Calculated properties

At the rev-vdW-DF2 level, Rh(CH2CHCH2)3* dissociation into Rh(CH2CHCH2)2* and CH2CHCH2* on O-precovered Rh(211) (7.9 O/nm²) (A = 1.78 nm²) shows a rhodium-carbon distance in the activated complex (bond being broken) of 2.73 Å, a modulus of the imaginary harmonic frequency of the transition structure on a rigid slab of 209 cm^-1, a net Bader charge of the adsorbate at the transition state of 0.34 e and a ZPE(TS) − ZPE(reactant state) of -0.04 eV.

According to PBEsol at r2SCAN's lattice, Y_Ca-O_F in cubic calcium fluoride (charge +1, Cs symmetry, local vibrational mode: the only one) (remark: may lie within the host's longitudinal optical band) has a harmonic frequency of 444 cm^-1.

According to HSE06, missing oxygen atom in an amorphous InGaZnO4 network quenched at 270 K/ps (mean value for 6 oxygen sites, each adjacent to 1 indium, 1 gallium and 2 zinc atoms) (remark: a learned potential made the glass; not checked against measurements; the RPA puts such levels lower in energy; some of its traps are shallow in r2SCAN, and may ionise in a larger cell) has a (2+/0) defect level below the bottom of the conduction band of -0.16 eV.

At the HSE06 level, an I_P center in ordered InAs0.25P0.75 (P-43m, No. 215) (atomically ordered alloy, each species in equilibrium with its pure elemental phase) (remark: not checked against measurements) shows a formation energy ΔE_f with the Fermi level at the center of the bandgap of 0.52 eV, a thermodynamically stable charge state at E_F = E_VBM + E_g/2 of 2 e and a defect formation energy of the +2 charge state for E_F at the valence band edge of -0.62 eV.

According to harmonic transition-state theory on RPBE//rev-vdW-DF2, the reaction Mo(CO)6* → Mo(CO)5* + CO* on Si-terminated tetragonal MoSi2(112) precovered with 19.4 Mo per nm² (1.65 nm² cell) (remark: only an estimate, as no saddle converged; may be too fast, as any rise to the separated fragments isn't counted) has a log10 of the reactive sticking probability at 300 °C of 0.0.

According to r2SCAN+rVV10, the band of the antisymmetric deformation of CH3 bonded to N (2 modes per cell) at the reacting site after the step (O)2Hf(NEtMe)2* + H2O → (O)2Hf(NEtMe)(OH)* + HNEtMe (earlier: Hf(NEtMe)4 binds at O-H and loses NEtMe as HNEtMe, then the grafted group loses NEtMe as HNEtMe to another O-H) on amorphous SiO2 surface model (OH coverage = 4.1 nm⁻²) (simulation cell of 1.5 nm²) (remark: such values missed their lab check in r2SCAN+rVV10; one small patch, and a learned potential made the glass; the product may have lower forms) has an ω_harm (lowest mode of the band) of 1464 cm^-1 and a highest harmonic frequency in the band of 1498 cm^-1.

According to RPBE, O2/ZrN(100), clean surface (undissociated, 0.73 molecules/nm²) has a length of the shortest adsorbate-to-surface O-Zr bond of 2.07 Å.

According to rev-vdW-DF2, the reaction Ru(CH2CHCH2)2(cod)(g) + 3 HCHO(g) → Ru(s) + 7 C2H2(g) + 3 CO(g) + 7 H2(g) (cod: 1,5-cyclooctadiene) (remark: this method missed its lab check, putting depositions too far uphill) has a ΔE_elec of reaction of 18.17 eV, a ΔG_rxn (200 °C, each gas at 1 bar) of 6.74 eV, a ΔG_rxn (300 °C, each gas at 1 bar) of 4.77 eV and a ΔG_rxn (400 °C, each gas at 1 bar) of 2.79 eV.